IrTiSi2 (P21/m) / PBE / density of states within about 0.4 eV of the Fermi level: 0.542 states/eV per atom
MgInAl2Si2 (Pmn21), Sb substituting for Si (next to 4 Al, 2 In and 3 Mg), 1 in 8 / r2SCAN / density of states within about 0.4 eV of the Fermi level: 0.315 states/eV per atom
CSi5 (P-6m2), antimony atom occupying a silicon lattice site (SbSi) (site 5 of 5), 1 out of 30 / PBEsol / density of states within about 0.4 eV of the Fermi level: 0.184 states/eV per atom
NiPt2Fe (C2/m) / WC / density of states within about 0.4 eV of the Fermi level: 0.893 states/eV per atom / spin polarisation near the Fermi level: -48.19 % / largest spin moment on one atom: 3.204 μB
Sb2Te3 (Immm), neutral antimony vacancy (VSb) (site 2 of 2), calculated in a cell of 30 atoms / LDA / density of states within about 0.4 eV of the Fermi level: 0.548 states/eV per atom
TeS3 (Im-3m) / optB88-vdW (remark: doubtful) / density of states within about 0.4 eV of the Fermi level: 0.526 states/eV per atom / energy of mixing from Te and S in the Pm-3m structure: -24.85 meV/atom
ordered TiSi0.5Ge0.5 (P2/m), +1.5% biaxial strain in the (001) plane, indexed on the ordered cell / r2SCAN / density of states within about 0.4 eV of the Fermi level: 0.556 states/eV per atom
WMoRu6 (P-6m2), neutral Mo-on-Ru antisite (site 2 of 2), 24-atom cell / PBEsol / density of states within about 0.4 eV of the Fermi level: 0.918 states/eV per atom
HfSn2Te4SSe, sheet / r2SCAN / density of states within about 0.4 eV of the Fermi level: 0.252 states/eV per atom
PbGe7 (Pmm2), neutral interstitial lithium atom (Li_i), calculated in a cell of 32 atoms / PBE / density of states within about 0.4 eV of the Fermi level: 0.145 states/eV per atom
TiP-type HfP (P63/mmc) / r2SCAN+D3(BJ)-ATM+SOC / density of states within about 0.4 eV of the Fermi level: 0.266 states/eV per atom
HfTi3Si4 (Pm) / r2SCAN / density of states within about 0.4 eV of the Fermi level: 0.336 states/eV per atom
Ta2Ti3Si3 (Ama2), scandium atom occupying a tantalum lattice site (ScTa) (15-fold site), 12.5% Sc-doped / r2SCAN+SOC / density of states within about 0.4 eV of the Fermi level: 0.645 states/eV per atom
CaAsP2 (C2/m) / r2SCAN / density of states within about 0.4 eV of the Fermi level: 0.054 states/eV per atom / energy of mixing from CaAs3 and CaP3 in the C2/m structure: 42.38 meV/atom
β-MoB2 (R-3m) / PBEsol / density of states within about 0.4 eV of the Fermi level: 0.289 states/eV per atom
C54 TiSi2 (Fddd) / r2SCAN / density of states within about 0.4 eV of the Fermi level: 0.329 states/eV per atom